Computed values

Within r²SCAN+U+rVV10, Na2Mn3Br8 (R-3m) is found to have a modulus of the manganese nuclear quadrupole coupling e²Qq/h of 5.47 MHz and a maximum manganese nuclear quadrupole resonance (NQR) frequency of 1.62 MHz.
TmMo6S8 (R-3) was studied in DFT-r2SCAN, where its real part ε1 of the complex permittivity for 633 nm light equals 23 and its imaginary part of the dielectric constant at a wavelength of 633 nm equals 13.
Ti6NbPd5 (Immm) was studied in DFT-r2SCAN, where its Nb-site Vzz equals -1.58 ×10²¹ V/m², its EFG asymmetry (Nb) equals 0.38, its modulus of the niobium nuclear quadrupole coupling e²Qq/h equals 12.2 MHz and its maximum niobium nuclear quadrupole resonance (NQR) frequency equals 2.01 MHz.
Within DFT-r2SCAN, Cu6TiNbS8 (P-4m2) is found to have a K0 of 41 GPa.
HfNbCu2Sn4 (P4mm) was studied in DFT-r2SCAN, where its first-neighbor distance r(Cu–Sn) equals 2.61 angstrom, its nearest-neighbour Sn–Sn distance equals 2.89 angstrom, its first-neighbor distance r(Hf–Sn) equals 2.98 angstrom and its first-neighbor distance r(Nb–Sn) equals 2.98 angstrom.
KLaMnTe3 (Cmcm) was studied in r²SCAN+rVV10, where its Bader partial charge averaged over K sites equals 0.82 e, its Bader partial charge averaged over La sites equals 1.74 e, its Bader partial charge averaged over Mn sites equals 0.87 e and its Bader partial charge averaged over Te sites equals -1.14 e.
Within GW (G0W0@r²SCAN), BiPtSbO6 (P-31c) is found to have a theoretical energy band gap of 3.01 eV.
Cs6BaO4 (P63mc) was studied in r²SCAN+rVV10, where its Bader partial charge averaged over Cs sites equals 0.74 e, its Bader partial charge averaged over Ba sites equals 1.37 e and its Bader partial charge averaged over O sites equals -1.46 e.